Calculations on an O vacancy with added H and F near the interface of amorphous Al2O3 on β-Ga2O3(-201) (1.1 Å into the β-Ga2O3 from interface 1) with hybrid DFT (HSE06) (remark: one site in one model; its depth differs with its charge; not checked against measurements) yield a passivation reaction energy (negative if exothermic) exchanging atoms with H2 molecules and F2 molecules (Fermi level at mid-gap of β-Ga2O3) of -5.42 eV and a passivation reaction energy (negative if exothermic) from HF (Fermi level at mid-gap of β-Ga2O3) of -2.51 eV.